Calculated properties

| compound | case | method | remark | result |
|---|---|---|---|---|
| β-Si3N4(0001) with 6.0 NH2 and 6.0 NH per nm² | reaction N-H* + TiBr4 → N-TiBr3* + HBr (first ligand exchange), 1.50 nm² cell | RPBE//r2SCAN+rVV10 | not checked against measurements | adsorption energy prior to reaction (negative values indicate binding) 0.49 eV; ΔE from infinitely separated reactants to infinitely separated products 0.74 eV; energy of the adsorbed products relative to the separated reactants, prior to desorption 1.13 eV; volatile by-product desorption energy -0.39 eV |
| SiO2(101) (α-cristobalite, 4.9 single silanols/nm²) | reaction O-H* + ScCp3 → O-Sc(C5H5)2* + CpH (first ligand exchange), in-plane supercell area of 1.63 nm² | r2SCAN+rVV10 | not checked against measurements; a ligand has slipped in that state | adsorption energy prior to reaction (negative values indicate binding) -1.24 eV |
| AlN(10-10), with one NH2 on each top Al and one H on each top N | reaction N-AlMeCl* + NH2 → N-AlMe(NH2)* + Cl (ligand's substitution by a radical; following N-H* + AlMe2Cl → N-AlMeCl* + CH4; the grafted Al is bonded to one N and one NH2 of the surface), 0.93 nm² cell | r2SCAN+rVV10 | not checked against measurements; no other adsorption site was searched | adsorption energy prior to reaction (negative values indicate binding) -0.22 eV |
| bare monoclinic-phase HfO2(-111) | reaction BCl3 → BCl2* + Cl* (dissociative adsorption), in-plane supercell area of 1.31 nm² | RPBE//r2SCAN+rVV10 | not checked against measurements | adsorption energy prior to reaction (negative values indicate binding) -1.36 eV; reaction energy relative to the separated reactants -1.45 eV; E_product − E_separated reactants at the lowest-energy site found -1.30 eV |
| Ge(100)-(2×1) saturated with coadsorbed OH and H (one of each per dimer, OH in a same-side arrangement along the row) | etch step (*Ge)2(*GeH)Ge(OH) + H2O(g) → (*Ge)2Ge(OH)2 + *GeH2 (H2O breaking the Ge-Ge dimer bond), at the Ge coordinated before reaction to one O (1.80 Å) and three Ge (2.44, 2.45, 2.51 Å), the 2.51 Å bond breaking, 1.28 nm² cell | r2SCAN+rVV10 | not checked against measurements | pre-reaction adsorption energy (negative = favorable) -0.70 eV; reaction energy from separated reactants to product -0.23 eV |
| Si0.5Ge0.5(100), OH-terminated Si and H-terminated Ge in each dimer, on alternate sides of the row | etch step (*GeH)(*Si)2Si(OH) + HF(g) → (*GeH)(*Si)SiF(OH) + *SiH (HF breaking the Si-Si back bond), initial Si coordination: O at 1.66, Si at 2.35, Si at 2.37, Ge at 2.47 Å, lateral cell area 1.22 nm² | r2SCAN+rVV10 | not checked against measurements; one random arrangement of the alloy | pre-reaction adsorption energy, negative for a bound state -0.69 eV; reaction energy from the separated reactants to the product -1.05 eV |
| LiF(100) | ligand transfer F* + SiI4 → I* + SiFI3, which hands I to a top Li atom (originally bonded to 5 F), 1.18 nm² cell | rev-vdW-DF2//r2SCAN+rVV10 | not checked against measurements | pre-reaction adsorption energy, negative for a bound state -0.39 eV; ΔE_rxn (separated reactants → adsorbed products, before desorption) 0.45 eV; reaction energy from the separated reactants to the separated products, in the surface's lowest form found 0.07 eV |
| bare α-Al2O3(0001) | reaction Ta(NtBu)(NEt2)3 → Ta(NtBu)(NEt2)2* + NEt2* (dissociative adsorption), in-plane supercell area of 1.37 nm² | rev-vdW-DF2//r2SCAN+rVV10 | not checked against measurements | adsorption energy prior to reaction (negative values indicate binding) -3.77 eV; reaction energy relative to the separated reactants -3.24 eV; E_product − E_separated reactants at the lowest-energy site found -4.30 eV |